Simulation summary

| crystal | case | theory | remark | result |
|---|---|---|---|---|
| α-cristobalite SiO₂(101) surface with a single-silanol density of 4.9 nm⁻² | reaction O-H* + Ir(MeCp)(chd) → O-Ir(chd)* + MeCpH (first ligand exchange; chd = 1,3-cyclohexadiene), 1.63 nm² cell | ωB97M-V//r2SCAN+rVV10 | r2SCAN+rVV10 missed its lab check on barriers | ΔE‡ (from the adsorbed state) 1.80 eV; apparent barrier referenced to separated reactants 0.83 eV; activation energy of the reverse reaction starting from the adsorbed products 0.67 eV; overall energy barrier including desorption (largest rise from any state to a later one) 2.66 eV |
| H-terminated Si(100)-(2×1), one H per surface dimer atom | reaction Ru(dmbd)(CO)3 → Ru(dmbd)(CO)2* + CO (Ru(dmbd)(CO)3 = tricarbonyl(2,3-dimethylbutadiene)ruthenium), 1.18 nm² cell | optB88-vdW//r2SCAN+rVV10 | r2SCAN+rVV10 missed its lab check on barriers | barrier height measured from the adsorbed state 1.57 eV; transition-state energy referenced to the reactants at infinite separation 0.85 eV |